compound	system	functional	remark	estimated outward translational kinetic energy of emitted SiCl3 far from the surface, given a recoil of 4.402 eV [eV]
H-terminated Si(100)-(2×1) (one H per dimer atom) after addition of 5.1 HCl per nm²	recoil ejection of SiCl3 from the surface, entire SiCl3 fragment knocked perpendicularly away from the surface, initially held by 1 Si–Si bond with its Si atom 1.07 Å lower than the highest atom, lateral cell area 1.18 nm², 0 K	r2SCAN molecular dynamics	not checked against measurements	0.04